Simulation summary

amorphous hydrogenated silicon carbonitride (a-SiCN:H) containing 21 at.% hydrogen (Si<sub>46</sub>N<sub>32</sub>C<sub>26</sub>H<sub>28</sub> model), one CH4 molecule, transition state at the bottleneck of one cell, ring of 7 Si, 5 C and 2 N atoms, centered 1.33 Å from the nearest atom of the unperturbed glass, shortest contact H–H 1.50 Å
functional: r2SCAN+rVV10
remark: the glass is a bond-switching model; bonds of the glass change; for the intact gas, which may also react with the glass
13th highest harmonic vibrational wavenumber of the guest in the rigid glass: 350 cm-1
14th highest harmonic vibrational wavenumber of the guest in the rigid glass: 270 cm-1

hydrogenated amorphous carbon (a-C:H, 36 at.% H, C<sub>96</sub>H<sub>54</sub> cell), one H2O molecule, transition structure at the limiting constriction of one cell, ring size 17 (all C), centered 1.56 Å from the closest atom of the pristine network, guest–host d<sub>min</sub> = 1.92 Å for O···H
functional: r2SCAN+rVV10
remark: the glass is a bond-switching model; for the intact gas, which may also react with the glass
7th highest harmonic vibrational wavenumber of the guest in the rigid glass: 310 cm-1
8th highest harmonic vibrational wavenumber of the guest in the rigid glass: 280 cm-1

amorphous SiOCN with 11 at.% H (Si<sub>40</sub>O<sub>40</sub>N<sub>18</sub>C<sub>10</sub>H<sub>14</sub> model), one H2 molecule, transition state for passage through the bottleneck of one cell (ring of 7 Si, 2 N and 5 O), centred 1.76 Å from the nearest atom of the undeformed glass, tightest contact H to O at 2.10 Å
functional: r2SCAN+rVV10
remark: the glass is a bond-switching model
highest harmonic frequency of the guest (host atoms fixed): 4550 cm-1
2nd highest harmonic vibrational wavenumber of the guest in the rigid glass: 940 cm-1
3rd highest harmonic vibrational wavenumber of the guest in the rigid glass: 630 cm-1
4th highest harmonic vibrational wavenumber of the guest in the rigid glass: 520 cm-1
5th highest harmonic vibrational wavenumber of the guest in the rigid glass: 160 cm-1

Si<sub>27</sub>C<sub>18</sub>O<sub>45</sub>H<sub>54</sub> model of organosilicate glass (SiCOH) with a methyl-to-silicon ratio of 2:3, one Cl2 molecule, static structure, most stable location in one simulation box, center-to-nearest-atom distance in undisturbed glass: 2.81 Å, shortest contact: Cl···O 2.67 Å
functional: r2SCAN+rVV10
remark: the glass is a bond-switching model; for the intact gas, which may also react with the glass
highest harmonic frequency of the guest (host atoms fixed): 520 cm-1
2nd highest harmonic vibrational wavenumber of the guest in the rigid glass: 110 cm-1
3rd highest harmonic vibrational wavenumber of the guest in the rigid glass: 100 cm-1
4th highest harmonic vibrational wavenumber of the guest in the rigid glass: 80 cm-1
5th highest harmonic vibrational wavenumber of the guest in the rigid glass: 60 cm-1
6th highest harmonic vibrational wavenumber of the guest in the rigid glass: 60 cm-1